Computed values

W(110) (clean surface), F atom (in CF; bonded to C) of reacted CF2 (split into CF (on W) and F (on W)), surface coverage 0.88 nm⁻² by r2SCAN on r2SCAN+rVV10 geometries (remark: other products may be lower) → Bader charge of F (ground state) -0.66 e, Bader charge of F (with the core hole, counting its charge) 0.00 e, adsorbate's gain of Bader electrons with the core hole (which overstates the charge transfer) 0.78
hydroxylated hexagonal La2O3(0001), with 10.0 OH per nm², F atom (bonded to 3 La of the surface) of reacted XeF2 (split into Xe (with no bond to the surface) and 2 × F (on La)), coverage 0.83 per nm² by r2SCAN on r2SCAN+rVV10 geometries (remark: one of several forms of this termination; the surface is metastable, as it has a lower form; other products may be lower; a little less sure, as it converged slowly) → Bader charge of F (with the core hole, counting its charge) -0.04 e, adsorbate's gain of Bader electrons with the core hole (which overstates the charge transfer) 0.19
α-SnO (P4/nmm), F on O's site next to N on O's site, charge 0, atom: F with 4 Sn at 2.30 to 2.44 Å, 3 O at 2.57 to 2.64 Å and 1 N at 2.75 Å, part of the defect by r2SCAN → Bader charge of F (ground state) -0.84 e
wurtzite BeO (#186), fluorine on the oxygen site neighboring a beryllium-site vacancy, charge -1, atom: F with 3 Be at 1.68 to 1.70 Å, part of the defect by r2SCAN → Bader charge of F (ground state) -0.93 e
Co(0001) (clean surface), F atom (bonded to Hf, and to Co of the surface; one of 2 alike) of intact adsorbed HfF4, surface coverage 1.19 nm⁻² by r2SCAN on r2SCAN+rVV10 geometries → Bader charge of F (ground state) -0.74 e, Bader charge of F (with the core hole, counting its charge) -0.04 e, adsorbate's gain of Bader electrons with the core hole (which overstates the charge transfer) 0.42
fluorinated monoclinic HfO2(-111), with 18.3 F per nm², F atom (bonded to B; one of 2 alike) of intact adsorbed BF3, coverage 0.76 per nm² by r2SCAN on r2SCAN+rVV10 geometries (remark: the surface is metastable, as it has a lower form; a bond of the surface opens) → Bader charge of F (ground state) -0.82 e, Bader charge of F (with the core hole, counting its charge) 0.02 e, adsorbate's gain of Bader electrons with the core hole (which overstates the charge transfer) 0.10, range of the initial-state F 1s shifts over the like atoms (highest less lowest) 0.06 eV
TiN(111), with a full layer of NH in the places of the next N, F atom (bonded to Ti of the surface; one of 2 alike) of reacted ClF3 (split into ClF2 (on Ti) and F (on Ti)), coverage 1.08 per nm² by r2SCAN on r2SCAN+rVV10 geometries (remark: an idealized termination; other products may be lower) → Bader charge of F (ground state) -0.67 e, Bader charge of F (with the core hole, counting its charge) 0.02 e, adsorbate's gain of Bader electrons with the core hole (which overstates the charge transfer) 0.41, range of the initial-state F 1s shifts over the like atoms (highest less lowest) 0.09 eV
O(2×2)/Ru(0001) surface with hcp-site O at 1/4 ML coverage, F atom (bonded to C; one of 3 alike) of intact adsorbed CF3, surface coverage 0.99 nm⁻² by r2SCAN on r2SCAN+rVV10 geometries → Bader charge of F (ground state) -0.68 e, Bader charge of F (with the core hole, counting its charge) 0.03 e, adsorbate's gain of Bader electrons with the core hole (which overstates the charge transfer) 0.41
an extra F atom in amorphous Ta75Si25, in one cell, at the highest saddle of the easiest endless path, with nearby atoms Ta 2.08, Ta 2.11, Ta 2.16, Ta 2.63 Å away by r2SCAN (remark: a learned potential made the glass) → Bader charge of F -0.86 e, rough partial volume of F 8.7 Å³, largest displacement of a host atom (one of Ta) 0.40 Å